Relaxed structures from a DFT study of these cases:
- MoO2Cl2 adsorbed on a full inhibitor layer of acetic acid (bound by AcOH + OH* → C2H3O2* + H2O; 4.1 per nm²) on amorphous MoO3 with 4.1 OH per nm² (a model of molybdenum's native oxide)
- the reaction [C2H3O2]* + MoO2Cl2 → Cl* + [C2H3O2]MoO2Cl* at a full inhibitor layer of acetic acid (bound by AcOH + OH* → C2H3O2* + H2O; 4.1 per nm²) on amorphous MoO3 with 4.1 OH per nm² (a model of molybdenum's native oxide)
- MoO2Cl2 adsorbed on a full inhibitor layer of acetic acid (bound by AcOH + OH* → C2H3O2* + H2O; 4.1 per nm²), less one molecule per cell, on amorphous MoO3 with 4.1 OH per nm² (a model of molybdenum's native oxide)
- the reaction O-H* + MoO2Cl2 → O-MoO2Cl* + HCl at a full inhibitor layer of acetic acid (bound by AcOH + OH* → C2H3O2* + H2O; 4.1 per nm²), less one molecule per cell, on amorphous MoO3 with 4.1 OH per nm² (a model of molybdenum's native oxide)
- the reaction [C2H3O2]* + MoO2Cl2 → Cl* + [C2H3O2]MoO2Cl* at a full inhibitor layer of acetic acid (bound by AcOH + OH* → C2H3O2* + H2O; 4.1 per nm²), less one molecule per cell, on amorphous MoO3 with 4.1 OH per nm² (a model of molybdenum's native oxide)

They can include metastable forms and reference structures, such as a clean host or a free molecule. Learned potentials proposed many of the starting structures, and made any amorphous part.

A slab (C12Cl2H18Mo25O83), relaxed in r2SCAN+rVV10 with the first 43 atoms held:
140
Lattice="13 0 0 -6.5 11.2583 0 0 0 30" pbc="T T F"
O -2.151 4.494 6
O -0.95 9.185 7.229
O 8.567 1.091 7.396
Mo -2.117 4.834 7.626
O -1.539 6.527 7.747
O 6.435 5.624 7.984
O 9.152 5.327 8.115
O -0.499 4.087 8.322
O 10.257 3.019 8.43
O 5.813 8.746 8.506
O 2.169 2.164 8.592
O 3.189 4.625 8.637
Mo -1.074 8.255 8.609
O 0.763 7.199 8.722
Mo 8.963 1.84 8.828
O 2.924 8.847 8.979
O 7.749 3.328 9.081
Mo 7.602 5.463 9.164
O -2.623 8.65 9.317
O 4.824 2.537 9.488
Mo 2.947 3.269 9.6
O 0.022 9.267 9.84
O 9.829 0.616 9.915
O -0.38 1.605 9.937
O 7.693 7.056 9.885
Mo 1.635 8.255 9.87
Mo -0.291 3.282 9.985
O -5.095 9.765 10.029
O 7.378 1.193 10.089
Mo 6.277 8.704 10.109
O -2.503 11.09 10.23
Mo 6.331 2.698 10.397
O 1.331 3.843 10.587
O 6.424 4.612 10.554
O -1.199 6.78 10.633
O 5.244 7.024 10.683
O 5.21 9.742 10.908
Mo -3.538 9.984 10.949
O 9.081 5.018 10.977
O -1.529 3.874 11.064
O 2.178 7.141 11.236
O 3.85 4.557 11.278
O 2.118 9.838 11.312
O 2.961 2.045 11.474
Mo 9.045 0.245 11.631
O 9.116 2.439 11.61
Mo 4.891 5.77 11.927
O 5.974 2.466 12.052
O -2.738 8.584 12.059
Mo -1.55 7.21 12.235
Mo 9.675 4.005 12.252
O -4.085 10.864 12.356
O 10.334 0.197 12.694
O 7.568 0.578 12.799
O 0.035 7.746 12.886
O -2.201 5.769 12.988
O 6.996 8.564 13.029
O 6.091 5.164 13.103
O 3.879 6.7 13.091
Mo 2.769 1.677 13.162
Mo 1.982 7.263 13.233
O 0.835 1.742 13.303
O 11.084 3.06 13.447
O 4.554 0.808 13.502
O 8.559 4.253 13.567
Mo 6.272 1.199 13.928
O 3.187 3.14 13.87
O 1.547 5.968 14.226
O 2.272 8.633 14.181
Mo -0.624 2.252 14.358
O 6.482 2.839 14.597
Mo 7.31 8.377 14.684
O 7.582 6.522 14.811
Mo 6.952 4.756 14.948
O -4.028 8.854 14.956
O 6.611 0.21 15.249
O 2.55 0.783 15.15
O 11.693 0.92 15.306
O -0.01 3.366 15.457
O 5.457 7.81 15.477
O 6.747 10.025 15.537
O 5.52 5.023 15.778
H 3.417 6.427 15.996
O -2.271 7.107 15.951
C 4.467 8.296 16.11
O 8.06 4.256 16.271
O -1.824 9.896 16.317
O 4.353 9.511 16.444
H 2.431 7.836 16.509
C 3.402 7.353 16.563
Mo -2.953 8.359 16.838
Mo 2.511 1.215 16.851
H -0.509 5.662 16.939
Mo 5.865 10.903 16.882
O 2.77 2.86 16.953
O 4.521 0.707 17.131
O 0.671 1.003 17.091
C -1.388 10.859 17.056
O 8.096 7.854 17.21
O 10.437 4.271 17.489
H 0.418 9.839 17.462
H 3.609 7.116 17.612
O -3.979 10.288 17.707
O 10.921 0.537 17.836
H 0.624 4.568 17.806
C -0.344 5.062 17.83
H 5.773 6.198 17.786
O 8.554 2.028 17.901
C -0.19 10.627 17.896
H 6.873 0.292 18.014
C -1.443 4.071 17.992
C 7.767 6.841 17.98
H 2.543 10.115 18.083
Mo 8.4 3.69 18.154
O 6.284 10.013 18.248
O 8.603 5.984 18.257
O -2.356 8.135 18.401
C 6.362 6.811 18.473
H 5.952 7.816 18.517
O -1.21 3.009 18.689
O 6.803 3.868 18.667
H -0.382 5.708 18.715
H -0.544 10.301 18.881
C -4.004 10.785 18.895
C 10.349 0.279 18.986
O 2.595 0.781 18.967
C 2.971 10.336 19.055
H 6.331 6.32 19.443
H 3.602 9.492 19.35
H 2.214 10.48 19.822
H -4.388 8.933 19.891
O 10.541 0.971 19.98
C -4.158 9.968 20.121
Cl 9.354 3.875 20.315
O 0.26 1.543 20.609
Mo -1.03 2.621 20.636
H -3.231 10.012 20.696
H -4.941 10.426 20.726
O -0.362 4.13 20.978
Cl 10.998 2.173 22.67

A slab (C12Cl2H18Mo25O83), relaxed in r2SCAN+rVV10 with the first 43 atoms held:
140
Lattice="13 0 0 -6.5 11.2583 0 0 0 30" pbc="T T F"
O -2.151 4.494 6
O -0.95 9.185 7.229
O 8.567 1.091 7.396
Mo -2.117 4.834 7.626
O -1.539 6.527 7.747
O 6.435 5.624 7.984
O 9.152 5.327 8.115
O -0.499 4.087 8.322
O 10.257 3.019 8.43
O 5.813 8.746 8.506
O 2.169 2.164 8.592
O 3.189 4.625 8.637
Mo -1.074 8.255 8.609
O 0.763 7.199 8.722
Mo 8.963 1.84 8.828
O 2.924 8.847 8.979
O 7.749 3.328 9.081
Mo 7.602 5.463 9.164
O -2.623 8.65 9.317
O 4.824 2.537 9.488
Mo 2.947 3.269 9.6
O 0.022 9.267 9.84
O 9.829 0.616 9.915
O -0.38 1.605 9.937
O 7.693 7.056 9.885
Mo 1.635 8.255 9.87
Mo -0.291 3.282 9.985
O -5.095 9.765 10.029
O 7.378 1.193 10.089
Mo 6.277 8.704 10.109
O -2.503 11.09 10.23
Mo 6.331 2.698 10.397
O 1.331 3.843 10.587
O 6.424 4.612 10.554
O -1.199 6.78 10.633
O 5.244 7.024 10.683
O 5.21 9.742 10.908
Mo -3.538 9.984 10.949
O 9.081 5.018 10.977
O -1.529 3.874 11.064
O 2.178 7.141 11.236
O 3.85 4.557 11.278
O 2.118 9.838 11.312
O 2.97 2.05 11.475
Mo 9.046 0.245 11.632
O 9.116 2.436 11.625
Mo 4.892 5.767 11.926
O 5.982 2.462 12.052
O -2.736 8.59 12.063
Mo -1.545 7.216 12.235
Mo 9.673 4.008 12.256
O -4.089 10.863 12.355
O 10.341 0.187 12.687
O 7.577 0.566 12.82
O 0.04 7.749 12.886
O -2.201 5.779 12.989
O 6.08 5.148 13.104
O 3.883 6.703 13.091
O 6.948 8.603 13.079
Mo 2.781 1.671 13.16
Mo 1.991 7.266 13.234
O 0.851 1.746 13.293
O 11.094 3.081 13.447
O 4.559 0.794 13.478
O 8.558 4.268 13.57
Mo 6.27 1.181 13.936
O 3.204 3.124 13.885
O 1.55 5.975 14.23
O 2.278 8.638 14.181
Mo -0.611 2.256 14.341
O 6.492 2.821 14.606
Mo 7.244 8.377 14.731
O 7.518 6.53 14.822
Mo 6.939 4.744 14.957
O -4.092 8.836 15.033
O 2.578 0.749 15.157
O 11.707 0.896 15.242
O 6.563 0.184 15.261
O 0.005 3.344 15.463
O 5.381 7.837 15.524
O 6.704 10.012 15.619
O 5.509 4.991 15.795
O -2.427 6.992 15.995
H 3.386 6.443 16.117
C 4.405 8.33 16.176
O 8.065 4.265 16.27
O -1.828 9.761 16.385
H 2.362 7.865 16.499
O 4.304 9.546 16.521
C 3.334 7.397 16.633
Mo 2.521 1.138 16.866
H -1.016 5.284 16.877
Mo -3.038 8.277 16.888
Mo 5.808 10.956 16.9
O 2.833 2.77 17.006
O 0.671 1.009 17.069
C -1.386 10.729 17.116
O 4.505 0.565 17.22
O 8.02 7.77 17.287
H 0.501 9.811 17.391
O 10.882 0.752 17.708
H 3.483 7.232 17.704
O -4.037 10.207 17.716
O 8.221 1.958 17.838
H 0.159 4.439 17.904
C -0.719 5.091 17.901
H 5.627 6.257 17.871
C -0.154 10.507 17.909
H 6.846 0.195 18.098
O 10.203 3.933 18.068
C 7.651 6.784 18.07
Mo 8.095 3.609 18.173
O 6.166 10.158 18.344
O 6.442 3.862 18.398
O 8.439 5.884 18.363
H -0.45 6.011 18.42
O -2.453 8.014 18.452
C 6.245 6.834 18.563
H 5.892 7.862 18.61
C -1.801 4.409 18.663
H 2.701 10.44 18.655
H -0.46 10.06 18.862
C -4.099 10.688 18.912
O 2.476 0.682 19.005
C 10.523 0.823 18.971
H 6.182 6.341 19.531
C 3.086 11.04 19.474
O 10.985 1.724 19.659
O -1.632 4.333 19.925
H -4.769 8.918 19.885
H 8.783 0.264 20.031
C -4.235 9.835 20.117
H 3.631 10.412 20.183
Cl 8.435 3.559 20.535
H -3.237 9.56 20.467
H -4.737 10.397 20.9
Mo 11.064 3.065 21.48
O -0.341 2.617 21.75
Cl 9.955 1.336 22.535
O -2.235 4.294 22.581

A slab (C10Cl2H16Mo25O82), relaxed in r2SCAN+rVV10 with the first 43 atoms held:
135
Lattice="13 0 0 -6.5 11.2583 0 0 0 30" pbc="T T F"
O -2.151 4.494 6
O -0.95 9.185 7.229
O 8.567 1.091 7.396
Mo -2.117 4.834 7.626
O -1.539 6.527 7.747
O 6.435 5.624 7.984
O 9.152 5.327 8.115
O -0.499 4.087 8.322
O 10.257 3.019 8.43
O 5.813 8.746 8.506
O 2.169 2.164 8.592
O 3.189 4.625 8.637
Mo -1.074 8.255 8.609
O 0.763 7.199 8.722
Mo 8.963 1.84 8.828
O 2.924 8.847 8.979
O 7.749 3.328 9.081
Mo 7.602 5.463 9.164
O -2.623 8.65 9.317
O 4.824 2.537 9.488
Mo 2.947 3.269 9.6
O 0.022 9.267 9.84
O 9.829 0.616 9.915
O -0.38 1.605 9.937
O 7.693 7.056 9.885
Mo 1.635 8.255 9.87
Mo -0.291 3.282 9.985
O -5.095 9.765 10.029
O 7.378 1.193 10.089
Mo 6.277 8.704 10.109
O -2.503 11.09 10.23
Mo 6.331 2.698 10.397
O 1.331 3.843 10.587
O 6.424 4.612 10.554
O -1.199 6.78 10.633
O 5.244 7.024 10.683
O 5.21 9.742 10.908
Mo -3.538 9.984 10.949
O 9.081 5.018 10.977
O -1.529 3.874 11.064
O 2.178 7.141 11.236
O 3.85 4.557 11.278
O 2.118 9.838 11.312
O 2.978 2.052 11.475
Mo 9.04 0.248 11.634
O 9.106 2.441 11.628
Mo 4.883 5.775 11.913
O 5.966 2.466 12.049
O -2.733 8.593 12.062
Mo -1.546 7.219 12.235
Mo 9.667 4.008 12.27
O -4.085 10.86 12.357
O 10.329 0.2 12.698
O 7.561 0.574 12.795
O 0.045 7.752 12.895
O -2.21 5.793 12.986
O 6.112 5.151 13.079
O 3.894 6.693 13.082
O 6.987 8.575 13.074
Mo 2.761 1.663 13.157
Mo 1.964 7.256 13.235
O 0.842 1.722 13.267
O 4.554 0.795 13.507
O 11.095 3.111 13.46
O 8.558 4.271 13.589
Mo 6.267 1.209 13.927
O 3.177 3.111 13.9
O 1.578 5.924 14.193
O 2.302 8.583 14.225
Mo -0.594 2.277 14.349
O 6.457 2.855 14.579
Mo 7.253 8.451 14.745
Mo 6.846 4.819 14.884
O 7.51 6.524 14.854
O 2.547 0.716 15.15
O -4.053 8.784 15.062
O 6.625 0.24 15.258
O 11.734 0.954 15.288
O 0.112 3.358 15.423
O 6.656 10.055 15.486
O 5.482 7.783 15.619
O 5.399 5.036 15.691
O -2.116 7.058 15.846
H 3.357 6.447 16.007
C 4.459 8.274 16.203
O 7.921 4.251 16.302
O -1.744 9.857 16.273
O 4.312 9.496 16.488
C 3.413 7.316 16.657
H 2.454 7.817 16.745
Mo -2.801 8.263 16.793
Mo 2.527 1.087 16.861
O 2.775 2.73 17.004
C -1.323 10.799 17.047
Mo 5.803 10.883 16.981
O 0.685 0.908 17.132
O 10.691 3.818 17.074
O 4.542 0.622 17.178
O 8.717 1.82 17.312
O 8.352 7.608 17.339
H 10.112 0.91 17.426
H 0.555 9.865 17.374
H 3.721 6.964 17.648
H 0.171 3.934 17.721
O -3.912 10.15 17.68
O 10.933 0.52 17.81
Mo 8.663 3.444 17.818
C -0.103 10.578 17.861
H 6.906 0.262 18.044
H 6.131 5.791 17.975
C 8.111 6.54 18.043
C -1.864 3.681 18.247
O 8.981 5.677 18.215
O 6.319 9.892 18.238
O -2.111 8.043 18.32
C -0.439 3.808 18.611
C 6.734 6.448 18.609
H 6.27 7.431 18.646
H -0.424 10.167 18.825
C -3.975 10.604 18.885
O 2.537 0.599 19.006
O 7.462 3.461 19.044
O 10.245 3.425 19.15
H -0.13 2.926 19.174
H -0.333 4.669 19.276
Cl 4.583 3.557 19.402
H 6.777 5.989 19.597
H -4.75 8.904 19.874
C -4.044 9.71 20.066
H -3.064 9.256 20.225
Cl 7.562 1.187 20.867
H -4.332 10.279 20.945
Mo 6.16 3.002 20.964
O 6.891 4.371 21.607
O 5.14 2.463 22.182

A slab (C10ClH15Mo25O82), relaxed in r2SCAN+rVV10 with the first 43 atoms held:
133
Lattice="13 0 0 -6.5 11.2583 0 0 0 30" pbc="T T F"
O -2.151 4.494 6
O -0.95 9.185 7.229
O 8.567 1.091 7.396
Mo -2.117 4.834 7.626
O -1.539 6.527 7.747
O 6.435 5.624 7.984
O 9.152 5.327 8.115
O -0.499 4.087 8.322
O 10.257 3.019 8.43
O 5.813 8.746 8.506
O 2.169 2.164 8.592
O 3.189 4.625 8.637
Mo -1.074 8.255 8.609
O 0.763 7.199 8.722
Mo 8.963 1.84 8.828
O 2.924 8.847 8.979
O 7.749 3.328 9.081
Mo 7.602 5.463 9.164
O -2.623 8.65 9.317
O 4.824 2.537 9.488
Mo 2.947 3.269 9.6
O 0.022 9.267 9.84
O 9.829 0.616 9.915
O -0.38 1.605 9.937
O 7.693 7.056 9.885
Mo 1.635 8.255 9.87
Mo -0.291 3.282 9.985
O -5.095 9.765 10.029
O 7.378 1.193 10.089
Mo 6.277 8.704 10.109
O -2.503 11.09 10.23
Mo 6.331 2.698 10.397
O 1.331 3.843 10.587
O 6.424 4.612 10.554
O -1.199 6.78 10.633
O 5.244 7.024 10.683
O 5.21 9.742 10.908
Mo -3.538 9.984 10.949
O 9.081 5.018 10.977
O -1.529 3.874 11.064
O 2.178 7.141 11.236
O 3.85 4.557 11.278
O 2.118 9.838 11.312
O 3.026 2.05 11.476
Mo 9.031 0.251 11.631
O 9.079 2.445 11.644
Mo 4.879 5.776 11.911
O 5.964 2.456 12.049
O -2.737 8.575 12.051
Mo -1.538 7.212 12.242
Mo 9.668 4.012 12.271
O -4.057 10.86 12.368
O 10.327 0.205 12.684
O 7.548 0.556 12.804
O 0.068 7.769 12.852
O -2.174 5.757 12.968
O 6.902 8.664 13.021
O 6.099 5.126 13.073
O 3.887 6.687 13.083
O 0.864 1.716 13.167
Mo 2.794 1.677 13.158
Mo 1.963 7.266 13.231
O 11.119 3.049 13.392
O 4.567 0.824 13.588
O 8.592 4.307 13.61
O 3.161 3.146 13.885
Mo 6.299 1.237 13.954
Mo -0.59 2.169 14.249
O 1.557 5.948 14.209
O 2.305 8.603 14.205
O 6.511 2.893 14.568
Mo 7.21 8.516 14.688
O 7.432 6.558 14.8
Mo 6.822 4.861 14.882
O -4.049 8.727 14.943
O 11.785 0.785 15.129
O 2.466 0.794 15.162
O 6.699 0.332 15.319
O -1.711 7.46 15.296
O 0.076 3.206 15.399
O 5.408 7.816 15.55
O 6.71 10.023 15.518
O 5.383 5.035 15.716
O 9.751 2.476 15.777
H 3.332 6.487 16.143
C 4.41 8.335 16.135
O -1.797 10.05 16.135
O -2.126 4.929 16.221
O 7.932 4.341 16.335
H 0.331 5.773 16.289
O 4.26 9.581 16.338
Mo -2.634 8.284 16.441
C 3.378 7.42 16.698
H 2.416 7.923 16.738
Mo 2.397 1.116 16.883
Mo 9.487 3.562 17.015
O 8.772 7.186 17.049
C -1.43 10.907 17.019
Mo 5.631 10.956 16.976
O 0.567 0.915 17.132
O 2.633 2.754 17.095
C -1.252 4.647 17.11
O 4.421 0.714 17.197
C 0.015 5.383 17.254
H 0.458 9.989 17.404
O -3.963 9.969 17.521
O 10.829 0.662 17.728
H 0.775 4.729 17.677
H 3.692 7.197 17.724
O -1.605 3.715 17.912
H -0.172 6.215 17.94
O -1.874 7.975 17.929
C -0.266 10.633 17.893
C 8.483 6.365 18.009
H 6.435 5.964 18.093
H 6.678 0.317 18.202
O 6.127 9.922 18.214
O 9.207 5.412 18.338
O 9.104 2.479 18.373
H 6.834 7.611 18.606
C 7.153 6.571 18.656
C -4.017 10.383 18.727
H -0.631 10.13 18.795
O 2.436 0.379 18.907
O 2.622 10.404 19.102
Mo 9.617 0.737 19.38
H 7.169 6.198 19.678
H -3.535 8.534 19.676
C -4.045 9.468 19.898
H -5.094 9.264 20.124
O 10.879 0.701 20.486
Cl 7.852 1.418 20.709
H -3.603 9.956 20.764
